DFT results

ordered In0.25Ga0.25Al0.5P in P2221, silicon dopant on a phosphorus site (next to 4 Al), 1 in 16 by r2SCAN -> lattice parameter a 5.593 Å, lattice constant b 11.22 Å, c 5.573 Å, average distance from the impurity site to the 4 nearest atoms 2.439 Å, relative change in mean atomic volume 0.856 %
Hf2TaSi2, (100)-oriented film, about 14 Å thick (on the ordered crystal's own axes), with Zr for the outermost Hf by PBEsol -> E_vac − E_F 3.80 eV
GdTaO4 (gadolinium tantalate) in P2/c by HSE06 -> calculated widest DOS gap near the Fermi level E_F 5.718 eV, calculated highest occupied to lowest unoccupied eigenvalue gap 5.718 eV, highest spin magnetic moment among all atomic sites 6.940 Bohr magnetons
CaPt3P in Pm, neutral vacancy on the calcium sublattice, 30-atom cell by rev-vdW-DF2 -> density of states within about 0.4 eV of the Fermi energy 0.406 states/eV per atom